LaSeCl in Pmmn, No. 59; r²SCAN+D3(BJ); mean atomic volume: 29.3 Å^3/atom
Zr₂CSn in R-3m, No. 166; r²SCAN+SOC; mean atomic volume: 18.2 Å^3/atom
ZnHg₆Te₇ in R3m, No. 160; PBEsol; mean atomic volume: 33.6 Å^3/atom
Ir₂CdAl in P4/mmm, No. 123; BLYP; mean atomic volume: 16.3 Å^3/atom